Simulation summary

Ru at the Σ = 9 (114)[1-10] symmetric tilt grain boundary in fcc Ir, solute coverage of 0.8 nm⁻² by RPBE (remark: the same calculation in r2SCAN missed its lab check; a lower structure may exist; the solute's site lies off the boundary plane) => segregation energy from its most stable site in bulk Ir (negative if bound) (most stable site) 0.00 eV
fluorinated (010) surface of β-Ga<sub>2</sub>O<sub>3</sub>, with terminal and bridging F at 2.9 and 8.7 nm⁻² respectively, etch step *GaF3 + HCl(g) → *GaF3-Cl + H (on 1 O), where Cl is shared with Ga (HCl splitting its H-Cl bond), 1.37 nm² surface cell by HSE06-D3(BJ)//r2SCAN+rVV10 (remark: the surface is metastable, as it has a lower form) => calculated gap of the thin slab with its surface states (before the step) 4.51 eV, highest occupied level of the slab (before the step, relative to vacuum) -9.85 eV, lowest unoccupied level of the slab (before the step, relative to vacuum) -5.34 eV, calculated gap of the thin slab with its surface states (at the transition state) 3.28 eV
encounter complex for gas-phase conversion of IrHF<sub>5</sub> and BH<sub>3</sub> into IrH<sub>2</sub>F<sub>4</sub> and BH<sub>2</sub>F by ligand exchange, multiplicity = 4 by ωB97X-D3(BJ) => entropy at 298 K and 1 bar relative to the separated reactants -138.7 J/(mol K), F-H distance (additional bond between the two reactants) 1.20 Å, F-H Mayer bond order (additional bond between the two reactants) 0.44, total Hirshfeld charge on the first reactant's atoms -0.01 e, net spin population on the first reactant's atoms 2.27
h-BN (space group P63/mmc), C on N's site next to O on N's site, at the measured lattice, charge +1, spin 1/2, about Cs symmetry, nucleus: O with 3 B at 1.47 to 1.50 Å, part of the defect, 2.54 Å from the atom with the most spin by HSE06 => isotropic ¹⁷O hyperfine coupling a 0.34 MHz, axial ¹⁷O hyperfine coupling b (A∥ = a + 2b) -1.07 MHz, quadrupole coupling eQVzz/h of ¹⁷O 5.10 MHz, field-gradient asymmetry η 0.21, net spin on the atom (in its Voronoi cell) 0.006 electrons, net p spin on the atom (in its PAW sphere) 0.005 electrons
hydroxyl-covered α-Al<sub>2</sub>O<sub>3</sub>(1-102) bearing 4.1 bridging and 4.1 terminal OH per nm², surface Al atom (bonded to 5 O, and to O of the adsorbate; 1.6 Å below the adsorbate-free surface's top heavy atom) beside intact adsorbed EtOH, surface coverage 0.82 nm⁻² by PBEsol ΔSCF on r2SCAN+rVV10 geometries (remark: its calibration, in a metal, may not carry over) => core-level Al 2p3/2 binding energy (from the vacuum level of the adsorbate-free surface, calibrated to one measured line) 78.93 eV
monoclinic HfO<sub>2</sub> (space group P2<sub>1</sub>/c), Al-S pair (Al<sub>Hf</sub>–S<sub>O</sub>), charge 0, spin 1/2, on the O site with 3 Hf at a mean 2.08 Å, about C1 symmetry, nucleus: S with 1 Al at 2.25 Å, 1 O at 2.28 Å and 3 Hf at 2.56 to 3.02 Å, part of the defect and with the most spin by r2SCAN on HSE06 geometries (remark: this charge is never the stable one; the isotropic part lacks core polarization) => isotropic ³³S hyperfine coupling a 71.4 MHz, axial ³³S hyperfine coupling b (A∥ = a + 2b) 46.5 MHz
amorphous SiO2 with 4.1 OH per nm², band of the antisymmetric C-H stretch of CH2 bonded to C and N (mixed with the symmetric C-H stretch of CH3 bonded to C; the higher in wavenumber of 2 such; one mode per cell) at the reacting site before the step (O)2Hf(NEtMe)2* + H2O → (O)2Hf(NEtMe)(OH)* + HNEtMe (earlier: Hf(NEtMe)4 binds at O-H and loses NEtMe as HNEtMe, then the grafted group loses NEtMe as HNEtMe to another O-H), 1.5 nm² cell by r2SCAN+rVV10 (remark: one small patch, and a learned potential made the glass) => mean length of the stretching bonds 1.098 Å, Cartesian force constant between the bond's two atoms (along the bond) 28.2 eV/Å², share of the named motion in the band 70 %
initially clean GaAs(110) after adsorption of 22.2 F atoms per nm², 1.35 nm² surface cell by r2SCAN+rVV10 (remark: a rebuilt layer, which a real surface needn't reach; from a provisional projection) => mean ICOHP of the intact back bonds to As before the modification (lifted surface Ga bonded to 5 F of the added atoms) -4.96 eV, mean ICOHP of the intact back bonds to As after the modification (lifted surface Ga bonded to 5 F of the added atoms) -4.95 eV